We ran ωB97M-V//r2SCAN+rVV10 on the etch step (*O)2(*S)SiF + HCl(g) → (*O)(*S)SiClF + *OH (HCl breaking the Si-O back bond; S in place of one of the site's O neighbours) on SiO2(101) (α-cristobalite) with a surface hydroxyl density of 4.9 nm⁻² in the form of single silanols (lateral cell area of 1.63 nm²) (remark: not checked against measurements) and found that its E_ads before reaction (negative = bound) is -0.27 eV, its reaction energy relative to the separated reactants is 0.79 eV and its reaction energy relative to the separated reactants, at the most favorable site found is 0.24 eV.
We ran HSE06-D3(BJ)//r2SCAN+rVV10 with a CCSD(T) cluster correction on the etch step (*Si)2(*SiH)SiH + CF2(g) → (*Si)2SiH-CF2-*SiH (CF2 inserting into the Si-Si dimer bond) on H-terminated Si(100)-(2×1), one H per dimer atom (lateral cell area of 1.18 nm²) (remark: not checked against measurements) and found that its E_ads before reaction (negative = bound) is -0.13 eV and its reaction energy relative to the separated reactants is -2.27 eV.